Computed values

ZrTaTi$_2$Si$_4$ (Pm, #6)
functional: r²SCAN
D$_{calc}$: 6.401 g/cc
mean nearest-neighbour (NN) spacing: 2.505 Å
lattice parameter along the a axis: 5.085 Å
b lattice parameter: 3.696 Å
length of lattice vector c: 6.629 Å
β (conventional cell): 90.79 °

CaZn$_2$WO$_6$ (R3, #146)
functional: r2SCAN+D3(BJ)
atomic volume: 12 Å3/atom

Ta5V (P4/mmm), +3% uniaxial strain along [110], other dimensions held
functional: HSE06
remark: without LO-TO splitting
highest-frequency Γ mode without LO–TO splitting: 209 cm-1

TiTa$_3$Si$_2$ (Fmm2, #42), (001)-plane biaxial strain: +1%
functional: PET-OMat-S (machine-learned potential)
strain energy E$_s$: 3.452 meV atom⁻¹
average of the two in-plane principal stresses (tension taken as positive): 3.420 GPa

BaMg$_2$PtSi (I4mm, #107)
functional: PBEsol
B$_0$: 59 GPa

ordered CsYS$_{1.5}$Te$_{0.5}$ (P3m1, #156), (0001)-plane biaxial strain: -4.5%
functional: rev-vdW-DF2
calculated minimum direct energy gap: 0.913 eV

rock-salt tin telluride (Fm$\bar{3}$m, #225), +1% axial strain in the [110] direction
functional: HSE06
calculated E$_{gap}$: 0.2 eV
experiment: unstrained SnTe (NaCl type, Fm-3m): band gap 0.18 eV (300 K)

ordered Ba$_{0.5}$Ca$_{0.5}$AuP (P$\bar{3}$m1, #164)
functional: r2SCAN-L
atomic volume: 23 Å3/atom

ordered Hf$_{0.25}$Zr$_{0.75}$Ag$_2$ (Immm, #71)
functional: r²SCAN
atomic volume: 19 Å3/atom

chalcopyrite ZnSiP2 (I-42d), at 10 GPa
functional: PBEsol
atomic volume: 17 Å3/atom

GeSi3 (P2/m), -0.5% biaxial strain in the (010) plane
functional: HSE06
calculated minimum direct energy gap: 0.824 eV
strain energy E$_s$: 0.704 meV atom⁻¹
average of the two in-plane principal stresses (tension taken as positive): -1.095 GPa

LaPdSi (I41md), +0.75% uniaxial strain along [110]
functional: HSE06
calculated E$_{gap}$: 0.0 eV